Simulation summary

Within r2SCAN, TiTaNb2 in P4/mmm is found to have a real permittivity ε′ at 633 nm of -5.2 and an imaginary part of the relative permittivity at 633 nm of 10. YIrGaAl4 in P4/mmm was studied in r2SCAN, where its real permittivity ε′ at 633 nm equals 3.1 and its imaginary part of the relative permittivity at 633 nm equals 17. Within r2SCAN+rVV10, Sr2PtGa in R3m is found to have a real permittivity ε′ at 633 nm of -6.6 and an imaginary part of the relative permittivity at 633 nm of 7.5. TaMoNi6 in Pmm2 was studied in r2SCAN, where its real permittivity ε′ at 633 nm equals 7.8 and its imaginary part of the relative permittivity at 633 nm equals 37.